Q: What does DFT-r2SCAN give for a Zn atom (bonded to 4 O; 2.48 Å from the defect) at interstitial H (charge -1; as a hydroxyl; nearest metals Zn at 2.4 Å, Zn at 2.5 Å, Zn at 2.5 Å, Ga at 2.7 Å and In at 2.8 Å) in a-InGaZnO (In:Ga:Zn = 5:1:6) (remark: such values missed their lab check; a learned potential made the glass; it may ionize in a larger cell; metals trap two of the electrons, and in HSE06 such forms are almost never as stable as charge +1; includes a lasting rearrangement of the glass)?
A: The ⁶⁷Zn C_Q is 25.7 MHz and the EFG asymmetry parameter η is 0.39.

Q: What does LAK on r²SCAN geometries give for a Zn atom (with a share of the trapped electrons; neighbours O at 2.13, 2.15, 2.17 and 2.18 Å; nearest metal In at 2.64 Å; 2.59 Å from the defect) at interstitial H (charge -1; as a hydroxyl; nearest metals Ga at 2.5 Å, Ga at 2.6 Å, Zn at 2.6 Å, Ga at 2.8 Å and Zn at 2.9 Å) in amorphous InGaZnO4 (cooled at 270 K/ps) (remark: such values missed their lab check; a learned potential made the glass; it may ionize in a larger cell; metals trap two of the electrons, and in HSE06 such forms are almost never as stable as charge +1)?
A: The ⁶⁷Zn C_Q is 17.0 MHz and the EFG asymmetry parameter η is 0.60.

Q: What does DFT-r2SCAN give for a Zn atom (bonded to 4 O; 3.87 Å from the defect) at an O vacancy holding one H (charge +1; as H on metal; the missing O was bonded to 4 Zn; nearest metals Zn at 1.8 Å, Zn at 1.9 Å, Zn at 1.9 Å, Zn at 2.7 Å and Ga at 3.8 Å) in amorphous Ga-Zn-O with Ga:Zn = 1:5 (remark: such values missed their lab check; a learned potential made the glass)?
A: The ⁶⁷Zn C_Q is 21.7 MHz and the EFG asymmetry parameter η is 0.62.

Task: estimate the HSE06 on r²SCAN geometries result for a Zn atom (bonded to 4 O at 1.91 to 2.07 Å) (the lower in coupling of 2 such) in amorphous In-Zn oxide (In:Zn = 1:1) (defect-free, quenched sample 4) (remark: such values missed their lab check; a learned potential made the glass; the sign means little, as η is near 1).
Answer: ⁶⁷Zn C_Q 18.3 MHz

Q: What does HSE06 on r²SCAN geometries give for a Zn atom (bonded to 5 O; 3.25 Å from the defect) at an O vacancy holding one H (charge -1; as H on metal; the missing O was bonded to 2 Ga and 2 Zn; nearest metals Zn at 1.9 Å, Ga at 2.1 Å, Ga at 2.1 Å, Zn at 2.2 Å and Zn at 3.2 Å) in amorphous Ga-Zn-O with Ga:Zn = 1:1 (remark: such values missed their lab check; a learned potential made the glass; metals trap two of the electrons, and in HSE06 such forms are almost never as stable as charge +1)?
A: The ⁶⁷Zn C_Q is -16.2 MHz.

Task: estimate the r²SCAN with semicore states result for a Zn atom (bonded to 4 O at 1.91 to 2.11 Å) in amorphous In-Ga-Zn oxide (In:Ga:Zn = 1:3:6) (defect-free, quenched sample 4) (remark: such values missed their lab check; a learned potential made the glass).
Answer: ⁶⁷Zn C_Q 37.7 MHz

Q: What does DFT-r2SCAN give for a Zn atom (bonded to 4 O; 3.30 Å from the defect) at an O vacancy holding one H (charge +1; as H on metal; the missing O was bonded to 2 In and 2 Zn; nearest metals Zn at 1.7 Å, In at 2.5 Å, In at 2.7 Å, Zn at 2.8 Å and Ga at 3.1 Å) in a-InGaZnO (In:Ga:Zn = 5:1:3) (remark: such values missed their lab check; a learned potential made the glass; includes a lasting rearrangement of the glass)?
A: The ⁶⁷Zn C_Q is -22.2 MHz and the EFG asymmetry parameter η is 0.45.

Q: What does LAK on r²SCAN geometries give for a Zn atom (bonded to 5 O at 1.90 to 2.30 Å) in a-InGaZnO (In:Ga:Zn = 1:2:1) (melt-quench model no. 2, without defects) (remark: such values missed their lab check; a learned potential made the glass)?
A: The ⁶⁷Zn C_Q is -28.0 MHz.